DFT results

According to r2SCAN+D3(BJ), C4N5Se3 (P-1) (at 4.5 GPa) has a lattice constant a of 3.988 Å, a lattice constant b of 8.269 Å, a lattice constant c of 9.696 Å, a density of 3.926 g/cm³, a mean distance to the nearest neighbour of 1.473 Å and a mean distance from the Se site to its 2 nearest neighbours of 1.810 Å.
At the PBEsol level, FePd8Cu2 (C2/m) shows a shortest distance from Fe to its first shell of neighbours of 2.659 Å and a longest distance from Fe to its first shell of neighbours of 2.708 Å.
According to MACE-MPA-0 (machine-learned potential), Y3Pd2In7 (R-3m) has a formation energy of -0.4 eV per atom.
At the HSE06 level, BaLi4As2 (R-3m) (in the BaLi4Sb2 lattice) shows a theoretical smallest direct gap of 1.510 eV and a hole mass (harmonic mean over directions) of 0.355 m_e.